Calculated properties

HSE12s predicts that ZrRuNiIn in F-43m has a D(E) averaged from about 0.2 eV below to about 0.2 eV above EF of 0.613 states/eV per atom and an average band velocity magnitude at EF of 4.418 10⁵ m/s. v2-sregTM gives a (100) film of Ta2WMn (≈9-Å-thick layer, film plane {110} in the underlying cubic frame, outermost Mn exchanged for Re) a D(E) averaged from about 0.2 eV below to about 0.2 eV above EF of 0.741 states/eV per atom. DFT (r2SCAN) predicts that the (0 0 1) facet of TaPd2 in I4/mmm (film 8.4 angstroms in thickness) has a D(E) averaged from about 0.2 eV below to about 0.2 eV above EF of 0.863 states/eV per atom. hybrid DFT (HSE06) predicts that the (110) surface of CaAuIn2 in Cmcm (8.4 Å film) has a D(E) averaged from about 0.2 eV below to about 0.2 eV above EF of 0.363 states/eV per atom. DFT-PBEsol gives HfTiMoCo in F-43m a D(E) averaged from about 0.2 eV below to about 0.2 eV above EF of 0.944 states/eV per atom, an average band velocity magnitude at EF of 2.947 10⁵ m/s, a modulus of rigidity (Hill average) of 77.54 GPa, a Young's modulus E in the Hill approximation of 203.4 GPa, a C11 of 321.9 GPa and a C12 of 108.7 GPa. DFT (r2SCAN) predicts that the (0 1 0) facet of W2GeSi3 in Immm (film 7.9 angstroms in thickness) has a D(E) averaged from about 0.2 eV below to about 0.2 eV above EF of 0.451 states/eV per atom. DFT (r2SCAN) predicts that a (101) film of Hf3Si2 (t ≈ 8 Å, outermost Hf atoms replaced with Ti) has a D(E) averaged from about 0.2 eV below to about 0.2 eV above EF of 0.781 states/eV per atom. DFT-PBEsol gives RuIr in I4_1/amd a D(E) averaged from about 0.2 eV below to about 0.2 eV above EF of 0.906 states/eV per atom and an average band velocity magnitude at EF of 6.585 10⁵ m/s. DFT (r2SCAN) gives a (001) film of BaMgAg (roughly 9 angstroms thick, using the ordered phase's crystallographic axes) a D(E) averaged from about 0.2 eV below to about 0.2 eV above EF of 0.763 states/eV per atom. HSEsol predicts that LaYAgZn in F-43m has a D(E) averaged from about 0.2 eV below to about 0.2 eV above EF of 0.644 states/eV per atom and an average band velocity magnitude at EF of 4.602 10⁵ m/s. hybrid DFT (HSE06) predicts that the (010) surface of Ca3Mg2In3 in Immm (9.8 Å film) has a D(E) averaged from about 0.2 eV below to about 0.2 eV above EF of 0.386 states/eV per atom. r²SCAN+D3(BJ) predicts that the (1 0 0) facet of CaRhSiN in P4/nmm (film 5.8 angstroms in thickness) has a D(E) averaged from about 0.2 eV below to about 0.2 eV above EF of 0.304 states/eV per atom. DFT (r2SCAN) predicts that the (101) surface of InGa2Te4 in I-42m (16.3 Å film) has a D(E) averaged from about 0.2 eV below to about 0.2 eV above EF of 0.409 states/eV per atom. DFT (r2SCAN) predicts that the (10-10) surface of TaIrRh in P63/mmc (15.2 Å film) has a D(E) averaged from about 0.2 eV below to about 0.2 eV above EF of 0.647 states/eV per atom. DFT-PBEsol gives the (11-20) facet of La2Rh in R-3m (film 4.2 angstroms in thickness) a D(E) averaged from about 0.2 eV below to about 0.2 eV above EF of 1.433 states/eV per atom. hybrid DFT (HSE06) predicts that a (110) film of Ag3Al7 (about 12 Å thick ({551} on the underlying cubic axes), with Sn for the outermost Al) (remark: doubtful) has a D(E) averaged from about 0.2 eV below to about 0.2 eV above EF of 0.274 states/eV per atom. HISS predicts that the (0 1 0) facet of Cu2Ni3Sn2 in Cm (film 5.8 angstroms in thickness) has a D(E) averaged from about 0.2 eV below to about 0.2 eV above EF of 0.256 states/eV per atom. hybrid DFT (HSE06) gives Co3Al4 in R-3m a D(E) averaged from about 0.2 eV below to about 0.2 eV above EF of 0.516 states/eV per atom. DFT (LDA) gives Zr2AuGe2 in P4/mbm a D(E) averaged from about 0.2 eV below to about 0.2 eV above EF of 0.372 states/eV per atom, a modulus of rigidity (Hill average) of 69.54 GPa, a Young's modulus E in the Hill approximation of 180.9 GPa, a C11 of 204.7 GPa, a C12 of 130.1 GPa and a C13 of 119.9 GPa. hybrid DFT (HSE06) gives the (001) surface of Y2Pt2In3 in C2/m (6.8 Å film) a D(E) averaged from about 0.2 eV below to about 0.2 eV above EF of 0.492 states/eV per atom. LDA (VWN) predicts that the (11-20) surface of NbCu2 in P6/mmm (10.6 Å film) has a D(E) averaged from about 0.2 eV below to about 0.2 eV above EF of 0.778 states/eV per atom. DFT-PBEsol predicts that the (11-20) facet of SrCa2Mg2Ga2 in R-3m (film 12.1 angstroms in thickness) has a D(E) averaged from about 0.2 eV below to about 0.2 eV above EF of 0.681 states/eV per atom. DFT (r2SCAN) gives the (1 0 1) facet of Ti5GaSb2 in I4/mcm (film 11.5 angstroms in thickness) a D(E) averaged from about 0.2 eV below to about 0.2 eV above EF of 0.954 states/eV per atom. DFT (r2SCAN) predicts that a (001) film of FeCoNi (thickness ≈ 11 Å, indices referred to the ordered cell, Cu substituted for the outermost Fe) has a D(E) averaged from about 0.2 eV below to about 0.2 eV above EF of 0.833 states/eV per atom, a spin polarization near the Fermi level of -62.63 % and a maximum atom-resolved spin moment of 2.821 μB.